First-principles data

HfZrO4 (Pc), complex formed by an Y atom occupying a Hf lattice site and a N atom occupying an O lattice site (Y_Hf–N_O), polar orthorhombic phase, Hf and Zr in alternate (001) planes, charge +3, spin 1/2, on the O site with 2 Hf and 1 Zr at a mean 2.11 Å, about C1 symmetry, nucleus: O with 1 N at 1.33 Å, 2 Zr at 2.24 to 2.27 Å and 1 Hf at 2.70 Å, 1.33 Å from the atom with the most spin
functional: HSE06
principal ¹⁷O hyperfine value (smallest in size): 14.7 MHz
principal ¹⁷O hyperfine value (middle in size): 16.9 MHz
principal ¹⁷O hyperfine value (largest in size): -100 MHz
core-polarization part of the isotropic ¹⁷O hyperfine coupling: 30.6 MHz

wurtzite AlN (P63mc), Cr on Al's site, charge -2, spin 5/2, about C3v symmetry, nucleus: Al with 4 N at 1.87 to 1.90 Å, 5.3 Å from the atom with the most spin, mean of 6 alike
functional: DD-PBE0 on HSE06 geometries
quadrupole coupling eQVzz/h of ²⁷Al: 2.18 MHz
net spin on the atom (in its Voronoi cell): 0.002 electrons

pristine Cu(111), C atom (bonded to H, O and 2 C; C-O 1.42 Å, C-C 1.52 Å) of intact adsorbed Ti(OiPr)4, 0.67 nm⁻² coverage
functional: r2SCAN on r2SCAN+rVV10 geometries
remark: the hole is probably overscreened in this small cell; a charge-transfer final state, so the main line may lie higher
Bader charge of C (with the core hole, counting its charge): -0.55 e
adsorbate's gain of Bader electrons with the core hole (which overstates the charge transfer): 0.65

solid Cu4Ni2(dmae)4(acac)2(OH)2Cl4, molecular crystal, space group P21/c, Z = 2 in the primitive cell
functional: PBE0-D4//rev-vdW-DF2
remark: the same calculation in rev-vdW-DF2 missed its lab check on differences between like compounds; the crystal's electronic state is unsure
static sublimation energy (no vibrations): 226.6 kJ/mol
sublimation enthalpy at 298 K (estimated as the static energy minus 2RT): 221.7 kJ/mol
D4 dispersion part of the static sublimation energy: 197.8 kJ/mol